We ran r2SCAN+D3(BJ) on cubic ordered Cd₀.₂₅Zn₀.₇₅S (#215) and found that its modulus of rigidity (Hill average) is 28.72 GPa, its Hill Young's modulus EH is 76.54 GPa, its C11 is 99.13 GPa, its C12 is 64.56 GPa and its C44 is 40.37 GPa.

We ran GFN1-xTB (tight binding) on zinc-blende SiGe (F-43m) and found that its modulus of rigidity (Hill average) is 38.81 GPa, its Hill Young's modulus EH is 99.54 GPa, its C11 is 114.0 GPa, its C12 is 57.42 GPa, its C44 is 47.96 GPa and its ν (Hill average) is 0.282.

When monoclinic HfMoO₅ (#8) (Cm order with 71% unlike pairs) is calculated with PET-MAD-S 1.6 (machine-learned potential), the modulus of rigidity (Hill average) is 38.80 GPa, the Hill Young's modulus EH is 104.2 GPa, the highest Γ-point phonon frequency of the simulation cell is 965.5 cm-1 and the energy relative to the Pm ordering is -57.57 meV per atom.

We ran DFT-PBEsol on orthorhombic ordered Mg₀.₅Zn₀.₅O (#31) and found that its modulus of rigidity (Hill average) is 43.31 GPa and its Hill Young's modulus EH is 117.2 GPa.